We ran r2SCAN on HSE06 geometries on a substitutional Cr impurity at the Si site (Cr_Si) in low quartz (silicon dioxide) (charge -1, spin 3/2, about C2 symmetry, nucleus: Cr with 4 O at 1.83 to 1.85 Å, part of the defect and with the most spin) and found that its integrated spin magnetization in the atom's Voronoi volume is 2.713 electrons. We ran LAK on r2SCAN geometries on an O atom (bonded to 1 In and 3 Zn at 2.00 to 2.16 Å) in amorphous In-Zn oxide (In:Zn = 1:3) (defect-free, quenched sample 1) (remark: such values missed their lab check; a learned potential made the glass; the sign means little, as η is near 1) and found that its C_Q(¹⁷O) is 1.72 MHz. We ran transition-state theory on HSE06-D3(BJ)//r2SCAN+rVV10 on the reaction N-Hf(NMe2)3* + N2H4 → N-Hf(NMe2)2(NHNH2)* + HNMe2 (co-reactant's ligand exchange; following N-H* + Hf(NMe2)4 → N-Hf(NMe2)3* + HNMe2; the grafted Hf is bonded to one NH and one NH2 of the surface) on β-Si₃N₄(0001) terminated with 6.0 NH₂ and 6.0 NH groups per nm² (in-plane supercell area 1.50 nm²) (remark: r2SCAN+rVV10 missed its lab check on barriers; a higher saddle may lie on the way) and found that its base-10 logarithm of the rate constant (s⁻¹) at 100 °C, with the adsorbed state as the initial state is -2.1, its base-10 logarithm of the rate constant (s⁻¹) at 200 °C, with the adsorbed state as the initial state is 1.1, its base-10 logarithm of the rate constant (s⁻¹) at 300 °C, with the adsorbed state as the initial state is 3.2 and its base-10 logarithm of the rate constant (s⁻¹) at 400 °C, with the adsorbed state as the initial state is 4.7. We ran transition-state theory on optB88-vdW//r2SCAN+rVV10 on the reaction O-H* + Ru(EtCp)2 → O-Ru(EtCp)* + EtCpH (Ru(EtCp)2 = bis(ethylcyclopentadienyl)ruthenium) at a full inhibitor layer of (dimethylamino)trimethylsilane (bound by SiMe3(NMe2) + H* → SiC3H9* + C2H7N; 2.5 per nm²) on amorphous HfO2 with 6.7 OH per nm² (1.19 nm² cell, gas at 10 Pa) (remark: not checked against measurements; an unconfirmed saddle; one patch of a glass that a learned potential made; with estimated vibrations) and found that its Arrhenius activation energy referenced to the adsorbed state at 250 °C is 3.05 eV, its log10 of the rate constant from the adsorbed state in s⁻¹ at 250 °C is -16.9 and its log10 of the reaction probability per surface collision at 250 °C is -25.0.